Simulation summary

Compound & Symmetry & Functional & Result \\
\hline
MnNi$_6$In & P4/mmm & PBEsol+DMFT & long-time d-shell moment in the paramagnet (maximum over sites) 3.350 Bohr magnetons; maximum instantaneous local moment of a d shell 3.561 Bohr magnetons \\
Nb2CSb MAX phase & P63/mmc & PBEsol & DOS near E$_F$ (about ±0.2 eV) 0.559 states/eV per atom; VRH shear modulus G 81.21 GPa; E$_{Hill}$ 213.2 GPa; elastic constant C$_{11}$ 267.3 GPa; elastic constant C$_{12}$ 132.2 GPa; elastic constant C$_{13}$ 157.1 GPa \\